Relaxed structures from a DFT study of interstitial H at the As core of the perfect 60° dislocation in GaAs (F-43m)

They can include metastable forms and reference structures, such as a clean host or a free molecule. Learned potentials proposed many of the starting structures, and made any amorphous part.

The defect in the dipole's cell (As288Ga288H, charge -1), relaxed in r2SCAN:
577
Lattice="18.9511 -19.7375 -0.8986 22.6495 19.7375 0.508 0 0 16.0337" pbc="T T T"
As 24.841 -0.44 -0.224
As 23.033 -3.72 0.028
Ga 18.344 -2.888 0.027
Ga 25.334 -2.877 0.022
Ga 23.192 -6.183 0.15
As 16.102 -3.751 0.135
As 20.651 -16.877 0.204
Ga 23.046 -16.06 0.209
As 23.199 -13.584 0.233
Ga 25.561 -12.785 0.245
As 25.614 -10.289 0.228
Ga 20.938 -9.464 0.229
As 20.886 -7.004 0.178
As 27.961 -6.922 0.202
As 30.339 -3.439 0.189
Ga 16.128 -16.037 0.268
As 16.281 -13.582 0.331
Ga 18.59 -12.752 0.269
As 18.634 -10.297 0.278
Ga 27.954 -9.439 0.256
Ga 16.272 -6.19 0.25
Ga 30.302 -5.997 0.268
Ga 14.068 -9.453 0.407
As 14.004 -7.024 0.43
As 11.787 -10.274 0.519
Ga 11.639 -2.981 0.462
Ga 32.87 -2.74 0.493
As 11.071 -0.615 0.466
Ga 9.473 -6.381 0.618
As 7.155 -7.05 0.725
As 9.478 -4.002 0.716
As 40.392 -0.444 0.654
As 33.494 -0.318 0.741
Ga 35.903 0.447 0.692
As 36.463 2.87 0.837
Ga 5.145 -2.858 0.868
Ga 7.915 0.347 0.91
As 5.524 -0.414 0.997
Ga 1.161 0.431 1.037
Ga 32.143 3.978 1.009
Ga 34.45 7.057 0.965
As 8.811 2.709 1.088
As 29.907 3.119 1.143
As 32.137 6.367 1.061
Ga 11.379 3.436 1.236
As 11.32 5.995 1.234
Ga 27.567 7.077 1.237
Ga 29.816 10.283 1.162
As 25.32 6.185 1.349
Ga 13.66 6.916 1.317
As 13.66 9.44 1.266
As 27.524 9.494 1.254
Ga 16.004 10.266 1.342
Ga 22.974 10.277 1.347
As 16.058 12.755 1.349
Ga 25.32 13.586 1.335
Ga 25.453 3.741 1.408
As 18.419 6.149 1.4
Ga 20.721 6.979 1.397
As 20.672 9.44 1.371
As 23.018 12.732 1.374
Ga 18.416 13.552 1.391
As 25.478 16.033 1.41
As 16.282 2.831 1.452
As 23.222 2.855 1.5
Ga 18.578 3.681 1.484
As 18.601 16.017 1.451
Ga 20.973 16.857 1.457
As 14.474 -0.535 1.551
Ga 16.71 0.38 1.689
Ga 23.639 0.417 1.735
As 21.39 -0.449 1.757
As 28.284 -0.359 1.772
As 19.536 -3.724 2.047
Ga 21.81 -2.89 2
As 26.614 -3.662 2.069
Ga 14.943 -2.916 2.129
Ga 28.954 -2.773 2.123
Ga 30.271 0.912 2.064
Ga 19.548 -16.039 2.22
Ga 22.052 -12.751 2.237
As 22.103 -10.284 2.232
Ga 24.432 -9.466 2.223
As 17.431 -7.019 2.246
As 24.399 -6.989 2.168
Ga 19.71 -6.178 2.173
Ga 26.722 -6.143 2.187
As 17.203 -16.89 2.257
As 19.719 -13.579 2.263
Ga 15.187 -12.723 2.349
As 29.118 -10.302 2.276
Ga 17.493 -9.464 2.285
As 31.477 -6.888 2.304
As 15.204 -10.287 2.385
Ga 10.645 -9.496 2.548
Ga 12.86 -6.201 2.455
Ga 33.852 -6.124 2.45
As 12.731 -3.77 2.478
As 34.006 -3.638 2.503
As 10.614 -7.094 2.611
Ga 36.439 -2.865 2.566
Ga 6.044 -6.212 2.747
Ga 8.424 -3.178 2.74
As 36.952 -0.433 2.684
Ga 39.333 0.417 2.673
Ga 32.568 0.736 2.789
As 6.101 -3.799 2.862
Ga 35.467 3.795 2.862
As 35.545 6.219 2.945
As 8.434 -0.752 2.978
As 2.213 -0.434 3.031
As 33.176 3.091 2.981
Ga 4.604 0.364 3.148
As 5.222 2.809 3.106
Ga 7.673 3.577 3.097
As 7.772 6.086 3.149
Ga 31.003 7.13 3.089
As 30.972 9.532 3.147
Ga 28.766 3.914 3.164
As 28.725 6.321 3.225
Ga 10.138 6.916 3.198
Ga 12.493 10.319 3.249
H 6.978 -0.808 3.349
As 12.733 2.768 3.293
As 14.91 6.15 3.346
As 24.11 9.448 3.345
Ga 26.389 10.297 3.275
As 26.404 12.725 3.324
As 26.606 2.915 3.42
Ga 15.044 3.67 3.407
As 21.889 6.155 3.409
Ga 17.231 6.979 3.39
Ga 24.165 7.002 3.358
As 17.189 9.453 3.356
Ga 19.514 10.266 3.375
As 19.565 12.729 3.393
Ga 21.891 13.559 3.389
Ga 24.399 16.876 3.433
Ga 13.443 0.345 3.528
As 19.783 2.852 3.519
Ga 22.052 3.7 3.49
As 22.068 16.014 3.451
Ga 20.192 0.404 3.72
Ga 27.054 0.499 3.723
As 17.941 -0.446 3.752
As 24.838 -0.436 3.785
As 23.029 -3.716 4.034
Ga 18.358 -2.883 4.033
Ga 25.331 -2.874 4.029
As 16.123 -3.756 4.136
As 20.657 -16.88 4.212
Ga 23.051 -16.05 4.203
As 23.2 -13.578 4.238
Ga 25.565 -12.786 4.245
As 25.616 -10.291 4.235
Ga 20.938 -9.463 4.233
As 20.885 -7.002 4.182
As 27.961 -6.925 4.215
Ga 23.19 -6.181 4.156
As 30.337 -3.439 4.198
Ga 16.128 -16.037 4.274
As 16.281 -13.581 4.336
Ga 18.59 -12.749 4.273
As 18.632 -10.294 4.281
Ga 27.956 -9.445 4.273
Ga 16.283 -6.193 4.251
Ga 30.301 -5.997 4.279
Ga 14.074 -9.462 4.403
As 14.018 -7.038 4.418
As 11.791 -10.275 4.525
Ga 32.869 -2.74 4.502
Ga 9.489 -6.301 4.641
Ga 11.668 -2.919 4.55
As 11.512 -0.474 4.619
As 7.175 -7.014 4.728
As 9.483 -3.899 4.748
As 40.396 -0.443 4.669
As 33.492 -0.318 4.748
Ga 35.902 0.447 4.701
As 36.463 2.869 4.845
Ga 5.066 -2.825 4.885
Ga 9.287 0.406 4.94
Ga 32.143 3.978 5.016
Ga 34.45 7.056 4.971
As 5.698 -0.507 5.123
Ga 1.169 0.424 5.051
As 9 2.84 5.089
As 32.138 6.367 5.068
As 29.906 3.119 5.15
Ga 11.428 3.641 5.219
As 11.352 6.123 5.221
Ga 27.572 7.09 5.248
Ga 29.829 10.312 5.173
Ga 13.693 6.961 5.328
As 13.676 9.47 5.278
As 27.536 9.51 5.263
Ga 25.306 13.566 5.347
Ga 25.455 3.747 5.419
As 18.419 6.156 5.412
As 25.325 6.193 5.359
Ga 20.72 6.981 5.409
As 20.668 9.439 5.381
Ga 16.015 10.282 5.354
Ga 22.969 10.272 5.357
As 23.007 12.722 5.387
As 16.065 12.766 5.361
Ga 18.422 13.558 5.403
As 25.443 16.001 5.423
As 16.296 2.83 5.463
As 23.223 2.859 5.512
Ga 18.581 3.694 5.5
As 18.607 16.02 5.465
Ga 20.979 16.859 5.472
As 14.66 -0.517 5.639
Ga 23.637 0.419 5.747
As 21.387 -0.445 5.776
As 28.281 -0.358 5.78
Ga 16.839 0.401 5.776
Ga 21.811 -2.887 6.01
As 19.54 -3.725 6.056
As 26.611 -3.661 6.077
Ga 14.996 -2.916 6.145
Ga 28.952 -2.773 6.131
Ga 30.268 0.913 6.071
Ga 19.547 -16.035 6.221
Ga 22.05 -12.748 6.241
As 22.101 -10.28 6.238
Ga 24.431 -9.466 6.229
As 24.397 -6.988 6.175
Ga 19.711 -6.178 6.179
Ga 26.72 -6.142 6.196
As 17.203 -16.887 6.265
As 19.717 -13.575 6.268
As 29.121 -10.316 6.298
Ga 17.494 -9.463 6.29
As 17.433 -7.02 6.253
As 31.475 -6.889 6.315
Ga 15.187 -12.722 6.354
As 15.205 -10.288 6.389
Ga 10.645 -9.493 6.548
Ga 12.89 -6.247 6.451
Ga 33.851 -6.124 6.461
As 12.801 -3.833 6.47
As 34.004 -3.638 6.513
As 10.623 -7.091 6.611
Ga 36.438 -2.864 6.576
As 36.951 -0.433 6.694
Ga 12.623 0.217 6.742
Ga 39.333 0.419 6.683
Ga 6.075 -6.195 6.762
As 6.132 -3.772 6.836
Ga 8.427 -3.052 6.79
Ga 32.565 0.736 6.795
Ga 35.467 3.796 6.868
Ga 4.58 0.374 7.037
As 33.176 3.09 6.988
As 35.545 6.218 6.951
As 9.084 -0.705 7.123
As 2.196 -0.432 7.067
As 5.223 2.811 7.09
Ga 7.686 3.564 7.104
As 7.778 6.076 7.142
Ga 31.004 7.13 7.095
As 12.616 2.71 7.193
Ga 28.766 3.914 7.172
As 28.726 6.321 7.234
Ga 10.148 6.893 7.232
As 30.973 9.532 7.153
Ga 12.492 10.317 7.264
Ga 26.398 10.31 7.285
As 26.426 12.741 7.331
As 26.607 2.916 7.429
Ga 14.979 3.566 7.41
As 14.876 6.08 7.353
As 21.892 6.158 7.418
Ga 17.199 6.941 7.403
Ga 24.168 7.008 7.368
As 17.175 9.426 7.367
As 24.117 9.455 7.353
Ga 19.502 10.251 7.387
As 19.559 12.718 7.406
Ga 21.886 13.553 7.402
Ga 24.398 16.874 7.446
As 19.785 2.849 7.53
Ga 22.051 3.703 7.502
As 22.066 16.01 7.47
Ga 27.052 0.499 7.733
As 17.983 -0.453 7.822
As 24.837 -0.436 7.797
Ga 20.218 0.406 7.764
As 23.029 -3.716 8.044
Ga 18.362 -2.896 8.048
Ga 25.331 -2.874 8.04
As 20.652 -16.873 8.217
Ga 23.048 -16.048 8.191
As 23.199 -13.576 8.241
Ga 25.566 -12.792 8.243
As 25.615 -10.294 8.239
Ga 20.935 -9.459 8.241
As 20.883 -6.999 8.192
As 27.959 -6.926 8.224
Ga 23.189 -6.18 8.164
As 16.13 -3.766 8.173
As 30.335 -3.44 8.206
Ga 16.126 -16.033 8.28
As 16.279 -13.578 8.344
Ga 18.587 -12.745 8.279
As 18.63 -10.29 8.289
Ga 27.956 -9.445 8.283
Ga 16.289 -6.195 8.264
Ga 30.299 -5.998 8.288
Ga 14.078 -9.472 8.413
As 14.028 -7.053 8.433
As 11.79 -10.275 8.527
Ga 11.686 -2.995 8.487
Ga 32.865 -2.74 8.51
As 11.19 -0.618 8.461
Ga 9.477 -6.338 8.642
As 7.168 -7.041 8.739
As 9.483 -3.953 8.74
As 40.383 -0.442 8.687
Ga 35.894 0.449 8.706
As 33.486 -0.318 8.755
Ga 5.17 -2.865 8.879
As 36.461 2.87 8.852
Ga 32.144 3.977 9.024
Ga 34.449 7.056 8.976
As 5.685 -0.442 9.06
Ga 1.151 0.434 9.067
Ga 8.104 0.358 9.069
As 8.826 2.745 9.143
As 32.137 6.365 9.075
As 29.908 3.117 9.157
Ga 11.37 3.4 9.231
As 11.323 5.972 9.242
Ga 29.821 10.292 9.181
Ga 13.654 6.901 9.328
Ga 27.569 7.081 9.256
As 13.658 9.428 9.284
As 27.529 9.5 9.272
Ga 25.454 3.744 9.428
As 18.404 6.128 9.418
As 25.322 6.188 9.368
Ga 20.707 6.969 9.416
As 20.668 9.432 9.389
Ga 15.999 10.259 9.36
Ga 22.972 10.275 9.364
As 16.056 12.75 9.369
As 23.023 12.731 9.393
Ga 18.413 13.549 9.412
Ga 25.329 13.586 9.351
As 25.494 16.036 9.428
As 14.45 -0.651 9.505
As 16.244 2.778 9.469
As 23.223 2.855 9.521
Ga 18.539 3.654 9.499
As 18.6 16.014 9.475
Ga 20.971 16.857 9.483
Ga 16.633 0.307 9.739
As 21.402 -0.45 9.805
As 28.283 -0.359 9.788
Ga 23.647 0.418 9.768
Ga 21.814 -2.894 10.026
As 19.542 -3.728 10.076
As 26.611 -3.662 10.087
Ga 28.952 -2.774 10.14
Ga 30.27 0.911 10.081
Ga 19.541 -16.026 10.225
Ga 22.047 -12.743 10.245
As 22.099 -10.277 10.245
Ga 24.43 -9.467 10.234
As 24.396 -6.989 10.182
Ga 19.711 -6.18 10.196
Ga 26.72 -6.143 10.205
Ga 14.98 -2.913 10.189
As 17.198 -16.884 10.271
As 19.714 -13.568 10.276
As 29.121 -10.335 10.3
Ga 17.494 -9.465 10.304
As 17.434 -7.023 10.269
As 31.473 -6.899 10.321
Ga 15.188 -12.724 10.366
As 15.205 -10.291 10.404
Ga 12.877 -6.261 10.455
Ga 33.846 -6.13 10.467
As 12.783 -3.859 10.463
As 33.999 -3.643 10.52
Ga 10.641 -9.51 10.555
As 10.615 -7.114 10.615
Ga 36.43 -2.866 10.583
As 36.933 -0.432 10.702
Ga 39.307 0.425 10.687
Ga 6.074 -6.205 10.767
Ga 8.463 -3.094 10.794
Ga 32.566 0.737 10.805
As 6.157 -3.776 10.864
Ga 35.468 3.796 10.876
As 2.251 -0.421 11.049
As 33.176 3.09 10.996
As 35.545 6.218 10.958
As 9.057 -0.727 11.086
Ga 4.644 0.42 11.07
As 5.202 2.852 11.109
Ga 7.647 3.615 11.138
Ga 31.002 7.12 11.104
Ga 28.767 3.909 11.18
As 7.764 6.104 11.164
As 28.724 6.314 11.242
Ga 10.149 6.867 11.228
As 30.969 9.52 11.162
As 12.676 2.647 11.281
Ga 12.488 10.303 11.267
Ga 26.395 10.306 11.291
As 26.424 12.74 11.339
Ga 13.204 0.149 11.398
As 26.607 2.912 11.437
Ga 14.98 3.607 11.415
As 14.879 6.1 11.359
As 21.885 6.151 11.424
Ga 17.204 6.948 11.406
Ga 24.163 7.003 11.374
As 17.178 9.43 11.372
As 24.114 9.452 11.361
Ga 19.505 10.254 11.392
As 19.565 12.721 11.411
Ga 21.895 13.558 11.406
Ga 24.421 16.882 11.446
As 19.768 2.841 11.532
Ga 22.039 3.694 11.505
As 22.083 16.016 11.471
Ga 27.06 0.497 11.744
As 17.914 -0.466 11.781
As 24.846 -0.439 11.81
Ga 20.166 0.396 11.755
As 23.033 -3.721 12.057
Ga 18.352 -2.893 12.062
Ga 25.334 -2.876 12.05
As 20.638 -16.869 12.222
Ga 23.021 -16.028 12.213
As 20.885 -7.005 12.205
As 27.961 -6.931 12.23
Ga 23.191 -6.185 12.176
As 16.127 -3.786 12.18
As 30.335 -3.443 12.214
Ga 16.127 -16.032 12.292
As 23.192 -13.562 12.25
Ga 25.556 -12.771 12.262
Ga 18.588 -12.747 12.293
As 18.63 -10.292 12.303
As 25.611 -10.281 12.25
Ga 20.937 -9.465 12.254
Ga 27.958 -9.453 12.286
Ga 16.282 -6.213 12.282
Ga 30.299 -6.002 12.294
As 16.279 -13.577 12.358
Ga 14.074 -9.474 12.427
As 14.015 -7.055 12.445
As 11.157 -0.633 12.399
As 11.789 -10.284 12.536
Ga 11.648 -3.014 12.465
Ga 32.864 -2.741 12.518
Ga 9.475 -6.364 12.647
As 7.162 -7.049 12.748
As 40.381 -0.44 12.671
Ga 35.892 0.451 12.72
As 9.469 -3.983 12.763
As 33.484 -0.318 12.767
Ga 5.161 -2.863 12.892
As 36.462 2.872 12.862
Ga 1.144 0.438 13.037
Ga 32.144 3.973 13.033
Ga 34.45 7.049 12.985
As 5.69 -0.447 13.082
Ga 8.132 0.323 13.066
As 8.823 2.736 13.139
As 32.137 6.361 13.085
As 29.908 3.113 13.167
Ga 11.367 3.42 13.242
Ga 29.817 10.283 13.188
As 11.321 5.98 13.254
Ga 13.654 6.904 13.339
Ga 27.566 7.077 13.263
As 13.658 9.43 13.293
As 27.525 9.496 13.28
Ga 25.451 3.74 13.433
As 18.407 6.138 13.426
As 25.319 6.185 13.374
Ga 20.711 6.972 13.423
As 20.669 9.435 13.397
Ga 16 10.26 13.367
Ga 22.972 10.276 13.372
As 23.022 12.732 13.401
As 16.057 12.75 13.374
Ga 18.415 13.55 13.416
Ga 25.328 13.584 13.36
As 25.491 16.034 13.436
As 16.254 2.814 13.474
As 23.219 2.853 13.524
Ga 18.555 3.668 13.509
As 18.603 16.015 13.477
Ga 20.975 16.857 13.48
As 14.425 -0.562 13.618
Ga 16.663 0.363 13.724
As 21.386 -0.453 13.791
As 28.287 -0.361 13.798
Ga 23.635 0.415 13.765
Ga 21.81 -2.894 14.032
As 19.537 -3.729 14.083
As 26.615 -3.663 14.094
Ga 14.938 -2.935 14.143
Ga 28.955 -2.776 14.149
Ga 30.272 0.911 14.097
Ga 19.545 -16.034 14.244
Ga 24.43 -9.467 14.25
As 24.398 -6.99 14.194
Ga 19.709 -6.182 14.204
Ga 26.721 -6.143 14.21
As 17.201 -16.887 14.282
As 19.717 -13.575 14.288
Ga 22.05 -12.751 14.266
As 22.101 -10.283 14.259
As 29.121 -10.33 14.309
Ga 17.492 -9.467 14.318
As 17.431 -7.025 14.285
As 31.474 -6.895 14.328
Ga 15.186 -12.72 14.38
As 15.2 -10.284 14.42
Ga 12.869 -6.247 14.466
Ga 33.849 -6.127 14.474
As 12.742 -3.834 14.468
As 34.003 -3.641 14.527
Ga 10.644 -9.519 14.563
As 10.616 -7.124 14.623
Ga 36.436 -2.865 14.588
As 36.949 -0.433 14.707
Ga 39.33 0.42 14.694
Ga 6.072 -6.209 14.775
Ga 8.446 -3.097 14.803
Ga 32.568 0.738 14.819
As 6.145 -3.78 14.876
Ga 35.468 3.797 14.888
As 2.183 -0.422 15.032
Ga 4.533 0.438 15.026
As 33.177 3.091 15.007
As 35.543 6.22 14.972
As 9.033 -0.73 15.099
As 5.192 2.851 15.106
Ga 7.648 3.617 15.133
Ga 31.001 7.119 15.112
Ga 28.766 3.907 15.188
As 7.76 6.108 15.169
As 28.723 6.313 15.249
Ga 10.144 6.873 15.238
As 30.968 9.519 15.17
As 12.673 2.692 15.304
Ga 12.488 10.309 15.274
Ga 26.395 10.306 15.3
As 26.422 12.739 15.349
As 26.605 2.911 15.444
Ga 14.999 3.618 15.436
As 14.883 6.108 15.371
As 21.89 6.154 15.432
Ga 17.21 6.954 15.416
Ga 24.166 7.004 15.382
As 17.179 9.434 15.381
As 24.115 9.452 15.368
Ga 19.507 10.256 15.4
As 19.562 12.721 15.418
Ga 21.89 13.557 15.413
Ga 13.101 0.218 15.493
As 19.78 2.848 15.538
Ga 22.05 3.697 15.512
As 22.072 16.014 15.475
Ga 24.407 16.876 15.452
Ga 20.178 0.401 15.748
Ga 27.056 0.496 15.748
As 17.922 -0.454 15.767
